Calculated properties

## Hf4NbC4 in I4/m, neutral C vacancy, 36-atom cell
r2SCAN+D3(BJ)-ATM results
density of states within about 0.4 eV of the Fermi level: 0.386 states/eV per atom

## cubic Ni₃In₇ in #229, neutral In self-interstitial, supercell size: 40 atoms
DFT (PBEsol) results
density of states within about 0.4 eV of the Fermi level: 0.269 states/eV per atom

## Zr3Ti3SiAs2 in P31m, P substituting for As, 1 in 6
r2SCAN meta-GGA results
density of states within about 0.4 eV of the Fermi level: 0.515 states/eV per atom

## tetragonal Rh₂Pt₉Au in #123, Rh-site Ag, 1-in-4 replacement
r2SCAN meta-GGA results
density of states within about 0.4 eV of the Fermi level: 1.349 states/eV per atom

## Zr3Ti2N5 in C2/m, W substituting for Zr (site 1 of 2), 1 in 15
HSE03 results
density of states within about 0.4 eV of the Fermi level: 0.322 states/eV per atom

## tetragonal RhPtAg in #129
r2SCAN meta-GGA results
density of states within about 0.4 eV of the Fermi level: 0.899 states/eV per atom

## A15 V₃Sn in #223, Sn-site Mg, 1-in-8 replacement
r2SCAN meta-GGA results
density of states within about 0.4 eV of the Fermi level: 1.321 states/eV per atom

## monoclinic Zr₇C₂N₅ in #12, neutral interstitial H atom, supercell size: 42 atoms
DFT (PBEsol) results
density of states within about 0.4 eV of the Fermi level: 0.284 states/eV per atom

## Hf2TiTaN in P4/mmm, neutral Ti-on-Ta antisite, 30-atom cell
r2SCAN+SOC results
density of states within about 0.4 eV of the Fermi level: 0.701 states/eV per atom

## monoclinic Ni₂AgSn₄ in #12
r2SCAN meta-GGA results
density of states within about 0.4 eV of the Fermi level: 0.359 states/eV per atom

## tetragonal Hf₂Ge in #140, Hf-site Ca, 1-in-16 replacement
MS0 results
density of states within about 0.4 eV of the Fermi level: 0.568 states/eV per atom

## orthorhombic ordered Ta₁.₅Nb₀.₅V₃Si₃ in #38, vanadium-site Pb (14-fold site), dopant: Pb, 16.7%
vdW-DF2 results
density of states within about 0.4 eV of the Fermi level: 0.806 states/eV per atom

## rhombohedral MoNi₂Si₃ in #160, Mo-site Re, 1-in-4 replacement
r2SCAN+SOC results
density of states within about 0.4 eV of the Fermi level: 0.466 states/eV per atom

## Ag6Al in R-3
DFT (PBEsol) results
density of states within about 0.4 eV of the Fermi level: 0.290 states/eV per atom

## monoclinic PdNb₂S₄Se₂ in #12
rVV10 results
density of states within about 0.4 eV of the Fermi level: 0.190 states/eV per atom

## triclinic ordered Mg₀.₈Zn₀.₂In in #2, neutral Mg self-interstitial, supercell size: 30 atoms
r2SCAN meta-GGA results
remark: doubtful: a label or description may not fit the structure that was computed
density of states within about 0.4 eV of the Fermi level: 0.352 states/eV per atom

## beta1-Cu3Al in Fm-3m, Pd substituting for Al, 12.5% Pd
r2SCAN meta-GGA results
density of states within about 0.4 eV of the Fermi level: 0.261 states/eV per atom

## triclinic W₆Mo₃Cr₃C₇N₅ in #1
HSE06 hybrid DFT results
density of states within about 0.4 eV of the Fermi level: 0.260 states/eV per atom

## MgCrPd6 in P4/mmm, neutral Mg vacancy, 32-atom cell
HSE06 hybrid DFT results
density of states within about 0.4 eV of the Fermi level: 0.540 states/eV per atom
spin polarisation near the Fermi level: -38.88 %
net spin moment of the cell: 4.6 μB
largest spin moment on one atom: 3.758 μB

## Ni2AgIn in P-6m2
MS1 results
density of states within about 0.4 eV of the Fermi level: 0.954 states/eV per atom

## Fe4Ir7Ni in P-3m1
DFT-LDA results
density of states within about 0.4 eV of the Fermi level: 1.218 states/eV per atom
spin polarisation near the Fermi level: 5.28 %
largest spin moment on one atom: 2.408 μB

## Zr2MoRh in P4/mmm, Nb substituting for Mo, 1 in 8
r2SCAN+SOC results
density of states within about 0.4 eV of the Fermi level: 0.782 states/eV per atom

## Zr2TiNbN4 in P-6m2, neutral N vacancy (7-fold site), 72-atom cell
DFT (PBEsol) results
density of states within about 0.4 eV of the Fermi level: 0.356 states/eV per atom

## tetragonal Ti₄Fe₃Pd in #123, neutral Fe monovacancy (site 1 of 3), supercell size: 32 atoms
DFT (PBEsol) results
density of states within about 0.4 eV of the Fermi level: 0.835 states/eV per atom
spin polarisation near the Fermi level: 5.32 %
net spin moment of the cell: 0.563 μB
largest spin moment on one atom: 0.309 μB